{"compound": "MnNiCu2", "space_group": "I4/mmm", "method": "PBEsol", "volume per atom [Å³/atom]": 11}
{"compound": "MoW2Ta", "space_group": "#71", "system": "at 8 GPa", "method": "HSE06", "remark": "without LO-TO splitting", "maximum zone-center phonon frequency (no LO-TO splitting) [cm-1]": 272}